Simulation summary

wurtzite AlN with Y on 41.7% of the cation sites, stress-free, one quasi-random Al28Y20N48 cell, single domain
functional: r2SCAN+rVV10
electronic (clamped-ion) part of the piezoelectric coefficient e33: -0.51 C/m²
e33, ionic part: 2.82 C/m²
clamped-ion elastic constant C33: 328 GPa

HN(CH3)2(ads) → N(CH3)2(ads) + H(ads) on Si-terminated CoSi2(111)
functional: RPBE//rev-vdW-DF2
reaction barrier measured from the adsorbed reactant: 1.00 eV
TS energy vs. gas-phase reactant: 0.53 eV

wurtzite Al0.75Sc0.25N co-doped with Zn (2.08% of cation sites) and Hf (2.08% of cation sites), stress-free, Al34Sc12HfZnN48 SQS supercell, one configuration
functional: LDA
remark: the same calculation in r2SCAN+rVV10 missed its lab check
thickness-extensional coupling factor squared, k_t²: 19.1 %

gaseous NBr3⁺, doublet, cation of: nitrogen tribromide
functional: ωB97X-D3(BJ)
harm. freq. (mode 1/6, ascending): 168 cm⁻¹
harm. freq. (mode 2/6, ascending): 169 cm⁻¹
harm. freq. (mode 3/6, ascending): 181 cm⁻¹
harm. freq. (mode 4/6, ascending): 315 cm⁻¹
harm. freq. (mode 5/6, ascending): 807 cm⁻¹
harm. freq. (mode 6/6, ascending): 807 cm⁻¹